r²SCAN+U+rVV10 gives tetragonal Cu(NO₃)₂ (copper(II) nitrate) [P4₁2₁2] a ρ of 2.39 g/cm^3 and a formation energy with respect to competing phases of 61 meV atom⁻¹.
r²SCAN gives tetragonal HfZr₄Ge₃ [I4/mcm] a ρ of 8.11 g/cm^3, a formation energy with respect to competing phases of 49 meV atom⁻¹, a cohesive energy of 5.90 eV/atom and a total DOS at the Fermi energy of 0.50 per eV per atom.